Calculated properties

At the Stillinger-Weber (force field) level, Hg3CdTe4 in Pc shows a bulk modulus of 42 GPa. According to PBEsol+DMFT, Cu6SnO8 in Fm-3m has a largest lasting moment of a d shell in the paramagnet of 0.811 μB and a largest instantaneous moment of a d shell of 0.927 μB. According to DFT-PBEsol, Ga(In) (site 2 of 2) in monoclinic indium vanadate in C2/m (on 1 of 4 sublattice sites) has a substitution energy of -0.23 eV. According to DFT (LDA), the (110) NH4At surface in P-43m (slab thickness = 12.3 Å) (remark: doubtful: it includes the strain energy of another functional's geometry) has a surface energy of 0.21 J/m².